[HISS] Mo3Pt12Al in P4/mmm, on the lattice of Cr3Pt12Al: D(E) averaged from about 0.4 eV below to about 0.4 eV above E_F = 0.404 states/eV per atom, spin polarisation of the electronic states near the Fermi level = 46.35 %, maximum atom-resolved spin moment = 1.909 μB
[DFT (PBEsol)] ScMnGe in Pnma (remark: not the ground state): D(E) averaged from about 0.4 eV below to about 0.4 eV above E_F = 0.899 states/eV per atom, spin polarisation of the electronic states near the Fermi level = -21.71 %, polycrystalline shear modulus in the Voigt-Reuss-Hill approximation = 53.24 GPa, Young's modulus E in the Hill approximation = 136.2 GPa, maximum atom-resolved spin moment = 2.233 μB, energy relative to the P-62m phase = 32.46 meV atom⁻¹